Within r2SCAN meta-GGA, the (110) surface of Fe4RhPd4 in I4/mmm (11.2 Å film) is found to have an average nearest-neighbor distance of 2.576 Å, a separation of the film's two opposite outermost atomic planes of 9.482 Å and a smallest interatomic separation of 2.534 Å.
Within HISS, a (100)-oriented surface of SnAu in Pnma (thickness t = 13.0 Å) (remark: doubtful: it includes the strain energy of another functional's geometry) is found to have a surface energy per unit area of 0.7 J/m².
Ni-site Cd in NiInO3 in R3c (1 out of 8) was studied in HSE06 hybrid DFT (remark: doubtful), where its total magnetic moment per cell equals 6 μ_B.
Within HSEsol, the (001) surface of TiAu2Zn2 in Cmcm (8.6 Å film) (remark: doubtful: it includes the strain energy of another functional's geometry) is found to have a surface energy per unit area of 1.5 J/m².
YCa8 in I4/mmm was studied in DFT (PBEsol), where its single-crystal elastic constant C33 equals 24.81 GPa, its single-crystal elastic constant C44 equals 14.25 GPa, its ν (Hill average) equals 0.310, its longitudinal acoustic velocity (polycrystalline average) equals 4.024 km/s, its S-wave velocity of the polycrystalline material equals 2.112 km/s and its Debye characteristic temperature from elastic data equals 206.8 K.
Within DFT (PBEsol), InZn6Cu6 in C2/m is found to have a DOS near EF (about ±0.4 eV) of 0.216 states/eV per atom.
ordered Sn0.5Si0.25Ge0.25N in Cm was studied in HSE06 hybrid DFT (remark: doubtful: it includes the strain energy of another functional's geometry), where its enthalpy of formation equals -0.2 eV atom⁻¹.
MoSiGe in P3_212 was studied in optB86b-vdW, where its bulk modulus K equals 186 GPa.
Ir2HgO6 in P-31m was studied in DFT (PBEsol), where its DOS near EF (about ±0.4 eV) equals 0.709 states/eV per atom, its largest atomic spin magnetic moment equals 0.002 μ_B and its spin polarisation near the Fermi level equals 0.03 %.
A (010)-oriented surface of SnPb3Se4 in C2/m (thickness t = 8.6 Å) was studied in HISS+SOC, where its calculated Eg equals 1.2 eV.
Within HSE06 hybrid DFT, As-site Te (site 2 of 2) in Ga7P3As4 in R3 (1 out of 8) is found to have a calculated largest Eg near the Fermi energy of 1.713 eV and a calculated HOMO-LUMO gap of 0.000 eV.
A (11-20)-oriented surface of InNi2Co2Sb in P-6m2 (thickness t = 8.5 Å) was studied in HSE06 hybrid DFT (remark: not the ground state), where its net spin moment equals 0.7 Bohr magnetons per atom.
Within r2SCAN meta-GGA, a (001) film of BaMg2Au (about 13 Å thick (on the ordered crystal's own axes)) is found to have an electron work function of 3.2 eV.
Within r2SCAN+SOC, Hf-site Zr in MoHf2Ti2C5 in R-3m (1 out of 8) is found to have a DOS near EF (about ±0.4 eV) of 0.226 states/eV per atom.
Within HSE06 hybrid DFT, a neutral O interstitial in In5As2Sb3 in C2/m (30-atom cell) is found to have a DOS near EF (about ±0.4 eV) of 0.369 states/eV per atom.
A neutral Al vacancy in YMnAlS4 in Imma (28-atom cell) was studied in r2SCAN meta-GGA (remark: not the ground state), where its DOS near EF (about ±0.4 eV) equals 0.196 states/eV per atom, its spin polarisation near the Fermi level equals 99.65 %, its total magnetic moment per cell equals 17 μ_B and its largest atomic spin magnetic moment equals 4.004 μ_B.
Cl substituting for S (5-fold site) in CaScCuS3 in Cmcm (1 in 18) was studied in rev-vdW-DF2, where its calculated largest Eg near the Fermi energy equals 0.922 eV and its calculated HOMO-LUMO gap equals 0.000 eV.
Within r2SCAN meta-GGA, CuSc3O6 in P-1 is found to have an enthalpy of formation of -3.0 eV atom⁻¹.
A neutral missing S atom (site 5 of 5) in ordered ZnS0.625Se0.125Te0.25 in P3m1 (64-atom supercell, elemental reference states) was studied in HSE06 hybrid DFT, where its defect formation energy equals 3.9 eV.
Hf3S3Se2Te in Cm was studied in rev-vdW-DF2, where its enthalpy of formation equals -1.4 eV atom⁻¹.
Within HSE06 hybrid DFT, Ga2Mg5Ca in C2/m is found to have a calculated Eg of 0.0 eV.
A (11-20)-oriented surface of WC-type hafnium monosulfide in P-6m2 (thickness t = 11.7 Å) was studied in r2SCAN+SOC, where its electron work function equals 3.6 eV.
Within DFT (PBEsol), a (11-20)-oriented surface of TlTbSe2 in R-3m (thickness t = 6.2 Å) is found to have an electron affinity χ of 4.0 eV.
A (010)-oriented surface of Cu2RbFrTe2 in Cm (thickness t = 6.5 Å) was studied in HSE06 hybrid DFT, where its surface energy per unit area equals 0.3 J/m².